DFT results

When neutral antisite vanadium on the Pd sublattice in PdPt₆V (No. 123) (supercell size: 32 atoms) is calculated with r2SCAN (remark: doubtful: the cells may be in different spin or electronic states, so their differences needn't come from the stated change), the near-Fermi-level density of states (DOS, window half-width ≈ 0.4 eV) is 0.988 states/eV per atom.